LaLuO3 (space group Pnma), +2% uniaxial strain along [100] by PBEsol -> total (electronic + ionic) dielectric constant 35.5; vs observed: unstrained LaLuO3 (perovskite, Pnma): static permittivity = 22 (single crystal)